[rev-vdW-DF2//r²SCAN+rVV10] hydrogen-covered silicon (001)-2×1 surface containing rebonded SB steps, reaction GeH4(g) + H* → GeH3* + H2(g) (exchange with a surface group; the molecule's Ge atom gives one of its own H atoms to the leaving group, and takes the surface's) at a surface Si atom that is rebonded to a step, 4.73 nm² cell (remark: not checked against measurements): ΔE_ads before reaction (negative if bound) = -0.20 eV, net reaction energy including product desorption, from separated reactants to separated products = -0.34 eV, E(adsorbed products) − E(separated reactants), before desorption = -0.34 eV, product desorption energy = 0.00 eV
[HSE06-D3(BJ)//r²SCAN+rVV10 with a CCSD(T) cluster correction] α-quartz SiO2(0001) slab at a geminal hydroxyl coverage of 9.7 OH/nm², etch step (*O)2SiF2 + COF2(g) → (*O)SiF3 + *OCOF (COF2 breaking the Si-O back bond), 1.44 nm² cell (remark: not checked against measurements): energy of adsorption before reaction (negative = favourable) = -0.37 eV, ΔE_rxn from isolated reactants to product = 0.76 eV